LAK on r2SCAN geometries predicts that a Ga atom (bonded to 4 O; 3.64 Å from the defect) at an O vacancy holding two H (charge +2; as one H on metal and a hydroxyl; the missing O was bonded to 2 In and 1 Zn; nearest metals In at 2.0 Å, Zn at 2.5 Å, Zn at 2.8 Å, Zn at 3.7 Å and Ga at 4.0 Å) in low-density non-crystalline InGaZnO4 (mass density 4.75 g/cm³) (remark: such values missed their lab check; a learned potential made the glass; includes a lasting rearrangement of the glass) has a quadrupole interaction constant C_Q of the ⁷¹Ga nucleus of -11.6 MHz.

HSE06 on r2SCAN geometries gives a Ga atom (bonded to 5 O; to 4 O without the defect; 3.86 Å from the defect) at an O vacancy holding one H (charge +1; as H on metal; the missing O was bonded to 3 Ga; nearest metals Ga at 1.7 Å, Ga at 2.7 Å, Zn at 3.2 Å, Ga at 3.3 Å and Zn at 3.5 Å) in amorphous 1:2:1 indium-gallium-zinc oxide (remark: such values missed their lab check; a learned potential made the glass) a quadrupole interaction constant C_Q of the ⁷¹Ga nucleus of 14.1 MHz.